As measured, CaF2 (Fm-3m) has a density of 3.18 g/cm³ (natural) and a cohesive energy of 5.35 eV per atom. Within r2SCAN, CaF2 (I4/mmm) is found to have a density of 3.67 g/cm³, an energy above competing phases of 381 meV/atom and a cohesive energy of 5.14 eV/atom.